crystal, space group, case, method, remark, result
wurtzite aluminum nitride, "P6₃mc, No. 186", "Y_Al-Ge_Al complex, charge +1, atom: Y with 5 N at 2.14 to 2.90 Å, part of the defect", r²SCAN ΔSCF, "such values missed their lab check, which had only other elements", ΔE_B(Y 3d) relative to Y_Al (q = 0) 0.57 eV; Y 3d initial-state CLS vs. Y_Al (q = 0) 0.57 eV; final-state screening term in ΔE_B(Y 3d) relative to Y_Al(q = 0) 0.00 eV
baddeleyite (zirconia), -, "Y_Zr-Mg_Zr complex, charge -1, atom: Y with 7 O at 2.18 to 2.86 Å, part of the defect", HSE06 ΔSCF on r²SCAN geometries, "such values missed their lab check, which had only other elements", ΔE_B(Y 3d) relative to Y_Zr (q = -1) 0.32 eV
HZO, "Pc, No. 7", "Y_Hf-Al_Hf complex, polar orthorhombic phase, Hf and Zr in alternate (001) planes, charge -2, atom: Y with 7 O at 2.16 to 2.45 Å, part of the defect", HSE06 ΔSCF on r²SCAN geometries, "such values missed their lab check, which had only other elements", ΔE_B(Y 3d) relative to Y_Hf (q = -1) -0.04 eV
fluorite calcium fluoride, -, "Y_Ca-O_F complex, charge 0, atom: Y with 1 O at 2.09 Å and 7 F at 2.31 to 2.46 Å, part of the defect", r²SCAN ΔSCF, "such values missed their lab check, which had only other elements", ΔE_B(Y 3d) relative to Y_Ca (q = +1) -1.68 eV; Y 3d initial-state CLS vs. Y_Ca (q = +1) -1.41 eV; final-state screening term in ΔE_B(Y 3d) relative to Y_Ca(q = +1) -0.27 eV